GW (G0W0 from r2SCAN) gives a sheet of PtS2Cl2 [No. 12] (1 layer) a calculated smallest direct gap of 2.128 eV. r2SCAN+rVV10 gives a (11-20)-oriented surface of MgLaPd2 [No. 166] (9.0 Å film) a work function φ of 3.62 eV. r2SCAN predicts that a (100)-oriented surface of BaAg2Bi2 [No. 129] (7.4 Å film) has a DOS near E_F (about ±0.2 eV) of 0.478 states/eV per atom. optB88-vdW gives a (0001)-oriented surface of Ta4Mo3 [No. 166] (19.6 Å film) a DOS near E_F (about ±0.2 eV) of 0.757 states/eV per atom. PBEsol gives HfZr2Pt2NiAl3 [Amm2] a DOS near E_F (about ±0.4 eV) of 0.421 states/eV per atom. PBEsol gives a (010) film of WIrRh (about 9 Å thick (on the ordered crystal's own axes), with Co for the outermost Ir) a magnetization M of 0.22 Bohr magnetons per atom. PBEsol gives a neutral N vacancy (site 2 of 6) in Cr3HfTi2N6 [P3m1] (48-atom cell, from the pure elements) a formation energy of 2.34 eV. Measurements on CaF2 (Fm-3m) find an ionisation energy of 11.96 eV (printed as work function, counted from valence band top). HISS predicts that a (311)-oriented surface of fluorite CaF2 (6.5 Å film) has an ionization energy of 10.50 eV.